[PET-OMat-S (machine-learned potential)] Mg2Cd2Zn2Se5S (C2): ΔEf = -0.87 eV/atom
[r2SCAN+SOC] hexagonal Ag3Te (P63/mmc): ΔEf = 0.02 eV/atom
[DFT (r2SCAN)] NiPtAg4Cu10 (Pm): ΔEf = 0.09 eV/atom
[DFT (PBEsol)] tetragonal USbTe (P4/nmm): ΔEf = -0.46 eV/atom
[r2SCAN-L] cubic Ti6PdSb (Pm-3) (remark: doubtful: it includes the strain energy of another functional's geometry): ΔEf = -0.34 eV/atom
[DFT (PBEsol)] orthorhombic Rb3NbS2Te2 (Fmm2): ΔEf = -0.99 eV/atom
[MACE-MPA-0 (machine-learned potential)] tetragonal TaNi (P4/nmm): ΔEf = -0.22 eV/atom
[rVV10] monoclinic V2CdCl6 (C2/m), atomically thin sheet, 1 layer (remark: not the ground state): ΔEf = -1.26 eV/atom
[WC] VGeO4 (I41md) (remark: doubtful: it includes the strain energy of another functional's geometry): ΔEf = -2.02 eV/atom
[PET-OMat-S (machine-learned potential)] Cu3Ge (Pm-3m): ΔEf = 0.02 eV/atom
[MACE-MPA-0 (machine-learned potential)] CaBi (P63/mmc): ΔEf = -0.79 eV/atom
[DFT (PBEsol)] monoclinic ordered Zn0.375Cd0.625S (Pm): ΔEf = -0.68 eV/atom
[PET-OMat-S (machine-learned potential)] monoclinic Ti7PtAg4 (C2/m): ΔEf = -0.07 eV/atom
[r2SCAN+SOC] tetragonal La2Pd2In (P4/mbm) (remark: doubtful: it includes the strain energy of another functional's geometry): ΔEf = -0.90 eV/atom
[vdW-DF3-opt2] Ca2Rh2Zn (C2/c) (remark: doubtful: it includes the strain energy of another functional's geometry): ΔEf = -0.46 eV/atom
[MACE-MPA-0 (machine-learned potential)] orthorhombic Cr3C (Pnma): ΔEf = -0.11 eV/atom
[DFT (LDA)] CsGeBiBr6 (P312) (remark: doubtful: it includes the strain energy of another functional's geometry): ΔEf = -1.19 eV/atom
[DFT (PBEsol)] trigonal Hg3Se2Te (P31m): ΔEf = -0.17 eV/atom
[r2SCAN+rVV10] monoclinic LiSO3F (C2/m): ΔEf = -1.98 eV/atom
[r2SCAN+SOC] La3Zn2 (I4/mmm) (remark: doubtful: it includes the strain energy of another functional's geometry): ΔEf = -0.27 eV/atom
[PET-MAD-S 1.6 (machine-learned potential)] rhombohedral TaV2N3 (R32): ΔEf = -1.38 eV/atom
[DFT (r2SCAN)] tetragonal LaYAl2 (P4/mmm): ΔEf = -0.43 eV/atom
[r2SCAN+D4] Sr3MgC8 (Cm) (remark: doubtful: it includes the strain energy of another functional's geometry): ΔEf = -0.04 eV/atom
[DFT (PBEsol)] monoclinic PdAu2Sn2 (C2/c): ΔEf = -0.26 eV/atom